Task: estimate the HSE06-D3(BJ)//r2SCAN+rVV10 result for the reaction Si-O-H* + SiMe3(NMe2) → Si-O-SiMe3* + HNMe2 (next cycle's ligand exchange; following O-H* + SiCl4 → O-SiCl3* + HCl and then O-SiCl3* + H2O → O-SiCl2(OH)* + HCl and then O-SiCl2(OH)* + H2O → O-SiCl(OH)2* + HCl and then O-SiCl(OH)2* + H2O → O-Si(OH)3* + HCl; the grafted Si is bonded to one O of the surface) on OH-terminated α-cristobalite SiO2(101) with 4.9 OH nm⁻² as single silanols (in-plane supercell area of 1.63 nm²).
Answer: theoretical band gap of the thin slab before the reaction step (surface states included) 7.65 eV, E_HOMO (slab, vs. vacuum, before reaction) -8.90 eV, vacuum-referenced LUMO level of the slab prior to the reaction -1.25 eV, theoretical thin-slab Eg at the TS including surface states 5.78 eV, theoretical final-state band gap Eg of the thin slab (with surface states, without any gas-phase product) 6.49 eV and E_HOMO − E_vac of the slab after the reaction step with any gaseous product removed -7.89 eV

Task: estimate the LAK on r2SCAN geometries result for a Ga atom (bonded to 4 O; 3.08 Å from the defect) at an O vacancy holding one H (charge -1; as H on metal; the missing O was bonded to 4 In; nearest metals In at 1.8 Å, In at 1.9 Å, In at 2.1 Å, In at 2.8 Å and Ga at 3.7 Å) in amorphous oxide with a metal composition of In:Ga:Zn = 5:1:3 (remark: such values missed their lab check; a learned potential made the glass; it may ionize in a larger cell; metals trap two of the electrons, and in HSE06 such forms are almost never as stable as charge +1).
Answer: ⁷¹Ga quadrupolar coupling constant C_Q -16.6 MHz

Q: What does r2SCAN molecular dynamics give for the recoil ejection of SiCl2 from the surface of rearranged amorphous Si3N4 with NH2 and NH, then modified by adding 6.9 HCl per nm² (single-trajectory MD, 28.07 eV recoil of the whole SiCl2 group along the outward surface normal, 2 Si-N bonds to the surface, Si 4.09 Å below the highest atom, 1.16 nm² cell, 0 K, departing fragment including ligands taken along by the kicked atoms and excluding any that broke off) (remark: a learned potential made the glass)?
A: The maximum force holding the departing fragment back is 7.37 eV/Å and the rise of the departing fragment at the peak restoring force is 0.95 Å.

Q: What does HSE06 give for a beryllium dopant on a gallium site paired with a silicon dopant on a gallium site in β-Ga2O3 (charge +1, spin 1/2, on the Ga site with 4 O at a mean 1.84 Å and the Ga site with 4 O at a mean 1.84 Å, about Cs symmetry, nucleus: O with 1 Be at 1.60 Å and 2 Ga at 1.83 to 1.93 Å, 2.7 Å from the atom with the most spin, mean of 2 alike)?
A: The p-orbital spin population in the atom's PAW sphere is 0.018 electrons.

Task: estimate the r2SCAN+rVV10 result for initially bare amorphous HfO2, after adsorbing 5.0 HBr per nm² (1.20 nm² cell) (remark: a rebuilt layer, which a real surface needn't reach; from a provisional projection; one patch of a glass that a learned potential made).
Answer: mean ICOHP of the intact O–Hf back bonds before modification, for surface O bonded to 1 H of the added atoms -5.34 eV and bond-averaged ICOHP for intact back bonds from surface O with 1 added H to neighboring Hf, after modification -3.51 eV

Task: estimate the harmonic transition-state theory on r2SCAN+rVV10//rev-vdW-DF2 result for the reaction Rh(C2H4)2(Cp)* → Rh(cyclo[CCHCHCHCH])(C2H4)2* + H* on Rh(211) precovered with 7.9 O per nm² (in-plane cell area 1.78 nm²) (remark: the same calculation in rev-vdW-DF2 missed its lab check on clean surfaces' barriers; the barrier may be too high, as the path starts above the reactants' lowest state; the slab's lower magnetic state isn't used; may be too fast, as any rise to the separated fragments isn't counted).
Answer: decadic logarithm of the reactive sticking coefficient at 300 °C in the absence of blocking by the layer -0.5

Task: estimate the LAK on r2SCAN geometries result for a Ga atom (bonded to 4 O; 3.65 Å from the defect) at an O vacancy (charge 0; the missing O was bonded to 1 In, 1 Ga and 1 Zn; nearest metals Ga at 1.6 Å, Zn at 1.8 Å, In at 2.5 Å, Zn at 3.2 Å and Ga at 3.3 Å) in amorphous oxide with a metal composition of In:Ga:Zn = 1:2:1 (remark: such values missed their lab check; a learned potential made the glass).
Answer: ⁷¹Ga quadrupolar coupling constant C_Q -22.6 MHz

Task: estimate the harmonic transition-state theory on rev-vdW-DF2 result for the reaction HCHO* → CH2* + O* on Ru(0001) precovered with 0.6 cymene per nm² (1.59 nm² cell, cymene: p-cymene) (remark: this method missed its lab check on clean surfaces' barriers).
Answer: log10 of the forward rate constant in s⁻¹ at 200 °C 3.9, log10 of the forward rate constant in s⁻¹ at 300 °C 5.6, log10 of the forward rate constant in s⁻¹ at 400 °C 6.8 and log10 of the backward rate constant in site⁻¹ s⁻¹ at 300 °C and unit coverages -5.0